Calculated properties

## an isolated pair of neutral P and Ni atoms, lowest electronic state found, relative to the separate atoms
scalar-relativistic LDA results
remark: not checked against measurements
interatomic potential energy U(r) at r = 1.1 Å: 28.93 eV
interatomic potential energy U(r) at r = 1.2 Å: 16.53 eV
interatomic potential energy U(r) at r = 1.3 Å: 8.557 eV
interatomic potential energy U(r) at r = 1.4 Å: 3.255 eV
interatomic potential energy U(r) at r = 1.5 Å: -0.126 eV
interatomic potential energy U(r) at r = 1.6 Å: -2.204 eV

## RuSi [Pm-3m], random vacancies on the Ru sublattice, 11.8 per 100 lattice sites, or 24% of the Ru sites
DFT-PBEsol results
Fermi-level DOS per atom: 0.28 states/(eV atom)

## reaction CrF3(g) + e⁻ → CrF2⁻(g) + F(g)
ωB97M-V//ωB97X-D3(BJ) results
remark: not checked against measurements
reaction threshold energy from thermochemistry at 0 K: 3.04 eV

## rhodium atom replacing molybdenum in a free-standing 2H-MoTe2 monolayer
DFT-HSE06 results
remark: such sites, shapes and spins missed their lab check
atomic charge of Rh by Bader partitioning, total charge 0: -0.34 e
nearest-neighbor Rh–Te distance in charge state -1: 2.61 angstrom
atomic charge of Rh by Bader partitioning, total charge -1: -0.32 e

## the reaction Mo((CH3)3CN)* → Mo* + (CH3)3CN* on Mo(321)
optB88-vdW//rev-vdW-DF2 results
remark: this method puts whole depositions too far uphill
reaction energy with each species adsorbed separately: 0.09 eV

## α-cristobalite SiO2(101) with 4.9 single silanols per nm², Ga atom (in C2H6Ga; bonded to 2 C, and to 2 O of the surface) of the adsorbed product of the step O-H* + GaMe3 → O-GaMe2* + CH4, coverage 0.61 per nm²
r2SCAN on r2SCAN+rVV10 geometries results
remark: the product may have lower forms
ground-state q_Bader(Ga): 1.48 e
final-state partial charge on Ga from Bader analysis, including the charge of the core hole: 1.80 e
screening electrons gained by the adsorbate with the core hole (Bader count, which overstates charge transfer): 0.21

## the aqueous conversion of [Zr(SO3)(OH)2(H2O)4] (dodecahedral, singlet, ligand bound by 2 O) to [Zr(SO3)(OH)2(H2O)3] (pentagonal bipyramidal, singlet, ligand bound by 2 O), balanced by liquid water; ligand, in any protonation state: sulfite
LC-ωPBE-D3(BJ)/SMD//B3LYP-D4 with no outer waters results
remark: not checked against measurements
standard-state Gibbs free energy change (25 °C): -27.9 kJ/mol

## clean tungsten (110) surface, reaction HfCp(NMe2)3 → C11H22HfN3* + H* (by C-H scission; HfCp(NMe2)3 = (cyclopentadienyl)tris(dimethylamido)hafnium) at a full inhibitor layer of 1-hexyne (bound by BuCCH → C6H9* + ½ H2; 5.4 per nm²), less one molecule per cell,, 1.48 nm² cell, gas at 10 Pa
transition-state theory on optB88-vdW//r2SCAN+rVV10 results
remark: not checked against measurements; a product has no bond to the surface, and might desorb; an unconfirmed saddle; with estimated vibrations
log10 of the net turnover frequency in s⁻¹ at 150 °C, neglecting competing reactions: -27.6
log10 of the net turnover frequency in s⁻¹ at 250 °C, neglecting competing reactions: -23.7
log10 of the net turnover frequency in s⁻¹ at 350 °C, neglecting competing reactions: -21.0

## CH3CH(CH3)NH2 adsorbed on Ni/Si-terminated NiSi(111)
RPBE//rev-vdW-DF2 results
remark: the same calculation in rev-vdW-DF2 missed its lab check on binding energies
adsorption free energy in the harmonic approximation at 200 °C and 10 Pa: 0.53 eV
adsorption free energy in the harmonic approximation at 300 °C and 10 Pa: 0.79 eV
adsorption free energy in the harmonic approximation at 400 °C and 10 Pa: 1.04 eV

## bare Cu(111), reaction HfCp(NMe2)3 → Hf(C5H5)(NMe2)2* + NMe2* (HfCp(NMe2)3 = (cyclopentadienyl)tris(dimethylamido)hafnium) at a full inhibitor layer of 1-octanethiol (bound by OctSH → C8H17S* + ½ H2; 6.1 per nm²), 1.48 nm² cell
optB88-vdW//r2SCAN+rVV10 results
remark: not checked against measurements; a surface atom is drawn up, over an unknown barrier; from a constrained structure, not a true saddle; its electronic state is in doubt
saddle-point energy relative to the isolated reactants: 3.53 eV
energy barrier with respect to the adsorbed state: 4.25 eV
ΔETS, inhibited minus uninhibited surface, each at its best site: 3.92 eV

## amorphous SiN:H network in which H makes up 20% of the atoms (Si44N62H26 cell), reaction Si-N + H2 → Si-H + H-N of one molecule with one Si-N bond, at one 1.78 Å bond picked for a low product, with the attacked Si bonded to 4 N, and the leaving N to 3 Si at angles of 124° and 124° to the bond
r2SCAN+rVV10 results
remark: the glass is a bond-switching model; other bonds change too
zero-point vibrational energy (ZPVE) correction to the saddle-point energy relative to the free molecule and the gas-free glass: 0.14 eV

## SiC [P63mc], Zr_Si at a single Shockley stacking fault (1SSF) of type (3,1) on (0001), 4H polytype, Zhdanov numbers counted towards the Si face, charge 0
r2SCAN (VASP) results
Q_Bader(Zr), site nearest the fault plane: 2.0 e
minimum Zr–C separation for the site nearest the fault plane: 2.104 angstrom
Zr off-site displacement (site nearest the fault plane): 0.00 angstrom
Bader charge on Zr in the bulk-like region far from the fault: 2.0 e
shortest nearest-neighbour distance d(Zr–C) at a site remote from the fault: 2.107 angstrom
Zr off-site displacement (far from the fault plane): 0.07 angstrom

## exchange reaction In(CH3)3(g) + SiH(CH3)3(g) → InH(CH3)2(g) + Si(CH3)4(g)
PBE0-D3(BJ)//ωB97X-D3(BJ) results
remark: not checked against measurements
activation enthalpy at 298 K relative to the separated reactants on the singlet surface: 121.2 kJ/mol

## gas-phase DEA pathway of BF(NH2)2 with BF(NH2)⁻ as the ionic fragment and NH2 as the neutral fragment
PBE0-D3(BJ)//ωB97X-D3(BJ) results
remark: not checked against measurements
reaction threshold energy from thermochemistry at 0 K: 5.15 eV

## *Al(C2H5)2F → *Al(C2H5)2 + *F on Al3Ti(110) (Al-terminated)
RPBE//rev-vdW-DF2 results
activation energy from the adsorbed reactant: 0.45 eV
transition-state energy relative to the gas-phase reactant: 0.03 eV

## the fcc Ir(111) / Mo-terminated A15 Mo3Si(001) junction, listed from the bottom up, matched at 15:4 surface cells, strained by up to 1.1%, each crystal's close-packed rows turned from the last one's by 14°
RPBE results
remark: the same calculation in r2SCAN missed its lab check; an idealized interface
work of adhesion of Mo3Si on Ir: 4.63 J m-2

## pristine Mo(110) compared with an amorphous Si3N4 surface carrying 4.3 NH2 and 4.3 NH groups per nm², initial uptake of bis(acetylacetonato)dioxomolybdenum after the inhibitor bis(dimethylamino)dimethylsilane (100 Pa; a full layer wherever it stays), precursor at 10 Pa
transition-state theory on optB88-vdW//r2SCAN+rVV10 (no better than guessing on published processes) results
remark: r2SCAN+rVV10 missed its lab check on sticking probabilities; first steps on ideal surfaces, not a film's selectivity; one patch of a glass that a learned potential made; the slab has a lower form; this approach missed its lab check on selectivity; uptake on Mo(110) may be too high; uptake on Si3N4 may be too low
log10 uptake rate on Mo(110) minus log10 uptake rate on Si3N4 at 250 °C: -4.0
log10 uptake rate on Mo(110) minus log10 uptake rate on Si3N4 at 350 °C: -3.8

## a-InGaZnO4, O atom (bonded to 3 In and 1 Ga; 3.11 Å from the defect) at interstitial H (charge +1; as a hydroxyl; nearest metals In at 2.4 Å, In at 2.6 Å, Ga at 2.9 Å, In at 3.0 Å and Ga at 3.1 Å)
HSE06 on r2SCAN geometries results
remark: such values missed their lab check; a learned potential made the glass
NQCC C_Q for ¹⁷O: 2.10 MHz

## SiH4(a) → SiH3(a) + H(a) on the Rh(111) surface with a preadsorbed chlorine density of 7.0 atoms/nm², 1.01 nm² cell
rev-vdW-DF2 results
remark: this method missed its lab check on clean surfaces' barriers; an adsorbed state may be short-lived
reverse barrier referenced to the products adsorbed separately: 0.16 eV

## stack of MoSe2, WSe2 and WSe2 (bottom to top) in AbA CaC BcB stacking, sites lettered from the bottom, anions in capitals, strained to a common lattice
rev-vdW-DF2 with spin-orbit coupling results
remark: not checked against measurements
layer 2 contribution to the CBM (layers counted from the bottom): 42 %
layer 3 contribution to the CBM (layers counted from the bottom): 27 %

## SiFI2* → SiFI* + I* on the Si-terminated tetragonal WSi2(112) surface
harmonic transition-state theory on RPBE//rev-vdW-DF2 results
remark: the surface itself rearranges
log10(kf/s⁻¹) at 200 °C: 12.2
log10(kf/s⁻¹) at 300 °C: 12.2
log10(kf/s⁻¹) at 400 °C: 12.2
log10 of the reverse rate constant in s⁻¹ at 300 °C, per site at unit coverages: 8.1

## RuAl(110) (clean surface), Si atom (in Cl2Si; bonded to 2 Cl, and to 2 Ru of the surface) of reacted Si2Cl6 (split into Cl3Si2 (on Ru) and 3 × Cl (on Al and Ru)), coverage 1.00 per nm²
RPBE ΔSCF on r2SCAN+rVV10 geometries results
remark: its lab check passed, but had no case like this; other products may be lower
EB(Si 2p3/2) (EF = 0, calibrated to one experimental line): 100.67 eV

## antipolar Pbca-Hf0.5Zr0.5O2 with 6.25% of the host cations replaced by gallium and 6.25% by tantalum, stress-free, one quasi-random Hf14Zr14Ga2Ta2O64 cell
r2SCAN+rVV10 results
effective coordination of Ta atoms: 6.7
average first-shell bond length of Ta: 2.046 angstrom
effective coordination of O atoms: 3.4
average first-shell bond length of O: 2.124 angstrom

## wurtzite ZnO [P63mc], point defect Cd(Zn), neutral, 1e20 defects/cm³
r2SCAN + T-matrix and Boltzmann transport results
remark: this method missed its lab check; the longest shear waves are probably too slow
mode-averaged phonon-defect scattering rate at ν = 0.5 THz: 0.028 ns⁻¹
mode-averaged phonon-defect scattering rate at ν = 1 THz: 0.56 ns⁻¹

## breakup of surface-bound C2H4 into an adsorbed CH2CH fragment and one hydrogen adatom on the scandium/silicon-terminated (010) face of ScSi (c the shortest axis, b the longest)
harmonic transition-state theory on r2SCAN+rVV10//rev-vdW-DF2 results
remark: the same calculation in rev-vdW-DF2 missed its lab check on barriers
log10(kf/s⁻¹) at 200 °C: 4.0
log10(kf/s⁻¹) at 300 °C: 5.5
log10(kf/s⁻¹) at 400 °C: 6.7
log10 of the reverse rate constant in s⁻¹ at 300 °C, per site at unit coverages: 5.5
log10 of the reactive uptake coefficient per gas-surface collision at T = 300 °C: -1.6

## amorphous In-Zn oxide (In:Zn = 1:1), Zn atom (neighbours O at 1.89, 1.91, 2.16 and 2.36 Å; H at 1.88 Å; nearest metal In at 3.17 Å; 1.86 Å from the defect) at an O vacancy holding one H (charge +1; as H on metal; the missing O was bonded to 1 In and 3 Zn; nearest metals Zn at 1.9 Å, In at 1.9 Å, Zn at 2.1 Å, Zn at 2.6 Å and Zn at 3.3 Å)
HSE06 ΔSCF on r2SCAN geometries results
remark: not checked against measurements; a learned potential made the glass; without the cell's charged background, about 0.2 eV higher per unit of positive charge
core-electron binding energy shift ΔCEBE of Zn 2p from the Zn mean in the defect-free film: 0.24 eV

## cubic BAs, point defect Mo(B), charge -1
DFT-r2SCAN results
d(Mo–As) for the 4 closest As atoms: 2.32 angstrom
force constant k of the Mo–As stretch (4 nearest As atoms): 16.9 eV/Å²

## cleavage of the Si–O bond in the Sn silicate model cluster Si(OH)3-OSn(OH)3 by aqueous H3PO4, 3 further explicit waters, etchant at 1 mol/L, associative path
PBE0-D3(BJ)/SMD//B3LYP-D4 results
remark: this method missed its lab check; includes the metal's uptake of water; the metal may hold too few waters; forms with a further bridge, which can be much lower, were left out
Gibbs free energy of association of the separated reactants into the reactant complex at 25 °C: -35.2 kJ/mol
free energy of the Si–O bond-forming transition state TS1 relative to the isolated reactants at 25 °C: 5.3 kJ/mol
ΔG for forming the first intermediate, an adduct, from the separate reactants at 25 °C: -1.3 kJ/mol
Gibbs free energy of the second transition state (H transfer) relative to the separated reactants at 25 °C: 4.7 kJ/mol
G(INT2, adduct) − G(separated reactants) at 25 °C: 4.6 kJ/mol
Gibbs free energy of the third intermediate (adduct) relative to the separated reactants at 25 °C: 14.7 kJ/mol

## amorphous oxide of In and Zn in the atomic ratio 1:3, Zn atom (bonded to 4 O; to 3 O without the defect; 2.35 Å from the defect) at an O vacancy (charge 0; the missing O was bonded to 2 In and 2 Zn; nearest metals In at 1.7 Å, Zn at 2.3 Å, In at 2.5 Å, Zn at 2.6 Å and Zn at 3.1 Å)
HSE06 on r2SCAN geometries results
remark: such values missed their lab check; a learned potential made the glass; it may ionize in a larger cell; includes a lasting rearrangement of the glass; the sign means little, as η is near 1
C_Q(⁶⁷Zn): 20.7 MHz

## Al–I bond cleavage (Al(Me-amd)I* → Al(Me-amd)* + I*) on the Al/Sc termination of Al3Sc(111), Me-amd: N,N'-dimethylacetamidinate
rev-vdW-DF2 results
remark: this method puts whole depositions too far uphill
reaction energy with each species adsorbed separately: 0.07 eV

## Si [Fd-3m], interstitial Ti at the 90° Shockley partial, Burgers vector 1/6⟨112⟩, line along ⟨110⟩, glide plane (111), core structure: glide set, with the double-period reconstruction, one defect per 15.4 Å of line
DFT-r2SCAN results
remark: this method missed its lab check
defect–dislocation binding energy at EF = EV + 0.07 eV, positive for attraction: 0.42 eV
defect–dislocation binding energy at EF = EV + 0.59 eV, positive for attraction: 0.43 eV

## isolated W_ad on Ru(0001) with a 1/4 ML C adlayer
r2SCAN+rVV10 results
remark: the adatom is metastable, as it's lower once it enters or rearranges the surface; the added element's arrangement is assumed
d(ad–C), shortest, most stable site: 1.95 angstrom
had at the global-minimum site (zero at the clean surface's outermost atom): 0.96 angstrom
QTAIM (Bader) charge at the minimum-energy site: 1.13 e
absolute Hirshfeld spin moment of the adatom at its most stable site: 0.00 Bohr magnetons